DFT results

## anatase TiO2 in I41/amd, no. 141, nickel atom occupying a titanium lattice site (Ni_Ti), N↑ − N↓ equivalent to 1 μB at q = -1 and 2 μB at q = -2
HISS results
ΔQ (-1/-2): 2.00 amu^½ Å
maximum atomic displacement between charge states -1 and -2: 0.25 Å

## GaP, rhodium atom occupying a gallium lattice site (Rh_Ga), net magnetization 2 μB (q = 0), 3 μB (q = -1), metastable geometry for q = 0
HISS results
ΔQ (0/-1): 1.94 amu^½ Å
maximum atomic displacement between charge states 0 and -1: 0.13 Å

## InGaZnO4 in P2/m, interstitial F next to interstitial F, with its cations ordered, net spin 1 μB at charge -1 and 0 μB at charge -2, in a metastable form at charge -2
HISS results
remark: one charge is never the lowest (negative U)
ΔQ (-1/-2): 3.13 amu^½ Å
maximum atomic displacement between charge states -1 and -2: 0.24 Å

## interstitial H near the interface of HfO2/SiO2 on Si(001) (model 2), 0.6 Å into the Si from interface 4, the lower (001) face of Si against SiO2, bonded to 1 O at charge +1, bonded to 1 Hf + 1 Si at charge -1
hybrid DFT (HSE06) results
remark: one site in one model; its depth differs with its charge; this method missed its lab check; includes rebonding
ΔQ (+1/-1): 18.5 amu^½ Å

## bixbyite Y2O3, antimony atom occupying an yttrium lattice site (Sb_Y), at the Y site with 6 O neighbors (average distance 2.28 Å), spin moment 1 μB in the -1 charge state and 0 μB in the -2 charge state
DD-r²SCAN results
remark: one charge is never the lowest (negative U)
ΔQ (-1/-2): 3.28 amu^½ Å
maximum atomic displacement between charge states -1 and -2: 0.24 Å

## AlN, silicon–vacancy defect pair (Si_Al–V_Al), net magnetization 1 μB (q = -1), 0 μB (q = -2), metastable geometry for q = -1
DD-r²SCAN results
ΔQ (-1/-2): 1.32 amu^½ Å
maximum atomic displacement between charge states -1 and -2: 0.13 Å

## beta-Si3N4 in P63/m, no. 176, boron–carbon defect pair (B_Si–C_Si), net magnetization 1 μB (q = 0), 0 μB (q = -1), metastable geometry for q = -1
hybrid DFT (HSE06) results
remark: the pair isn't bound at some charges
ΔQ (0/-1): 1.16 amu^½ Å
maximum atomic displacement between charge states 0 and -1: 0.12 Å

## GaN, phosphorus–fluorine defect pair (P_N–F_i), N↑ − N↓ equivalent to 0 μB at q = +1 and 1 μB at q = 0
DFT (r2SCAN) results
remark: one charge is never the lowest (negative U)
ΔQ (+1/0): 6.06 amu^½ Å
maximum atomic displacement between charge states +1 and 0: 0.81 Å